First-principles data

According to LAK on r²SCAN geometries, an O atom (bonded to 3 In and 1 Zn; 3.35 Å from the defect) at an O vacancy (charge +2; the missing O was bonded to 3 In; nearest metals In at 2.2 Å, In at 2.3 Å, In at 2.6 Å, Ga at 3.3 Å and Zn at 3.7 Å) in amorphous InGaZnO4 of low density (4.75 g/cm³) (remark: such values missed their lab check; a learned potential made the glass; includes a lasting rearrangement of the glass) has a quadrupole coupling C_Q of ¹⁷O of 2.13 MHz.